Calculated properties

HISS run on nitrogen on the oxygen site near the interface of a-SiO₂ on a-InGaZnO₄, 5.5 Å from interface 1 in a-SiO₂, coordinated by 2 Si (remark: one site in one model; includes a wider rearrangement of the stack; not converged with the cell's size; an unsure charge correction; the same calculation in HSE06 missed its lab check) finished: effective correlation energy U (charge +4) = -0.11 eV, effective correlation energy U (charge +3) = 1.01 eV, effective correlation energy U (charge +2) = 0.65 eV
r²SCAN run on interstitial O near the interfaces of SiO₂ on 4H-SiC(0001) and (000-1), C-face (0001̄) 4H-SiC/a-SiO₂ interface 2, 0.6 Å on the SiO₂ side, bonded to 2 Si in the 0 state and to 2 Si in the -2 state (remark: one site in one model; includes a wider rearrangement of the stack; its rebonding leaves an atom further out short of a bond; the defect moves or rebonds away from this site; not converged with the cell's size; the same calculation in HSE06 missed its lab check) finished: effective correlation energy U (charge -1) = -0.27 eV